Mg5SeS4 (space group R-3m), ion: Sb3+
functional: r²SCAN with spin-orbit coupling, ΔSCF
Stokes shift of Sb³⁺: 0.67 eV